compound & space group & system & method & remark & formation energy [eV per atom] \\
\hline
cubic Al$_2$Gd$_3$Ni$_6$ & Im$\bar{3}$m & - & PBE+U & - & -0.51 \\
rhombohedral AlGaN$_5$Sc$_3$ & R3m & - & r²SCAN+rVV10 & - & -1.66 \\
hexagonal InN$_6$ScY$_4$ & P$\bar{6}$m2 & - & MACE-MPA-0 (machine-learned potential) & - & -1.35 \\
tetragonal CaGe$_3$S$_2$Se$_2$ & P4/mmm & - & PET-MAD-S 1.6 (machine-learned potential) & - & -0.69 \\
monoclinic AsGa$_3$PSb & Cm & - & PET-OMat-S (machine-learned potential) & - & -0.27 \\
In2B2N3Sb & Amm2 & - & DFT-LDA & doubtful: it includes the strain energy of another functional's geometry & 0.17 \\
orthorhombic CrFe$_2$ & Fmmm & - & DFT (PBEsol) & - & 0.03 \\
GaInTe$_2$ & - & 2D sheet & PBE+D3(BJ) & - & -0.20 \\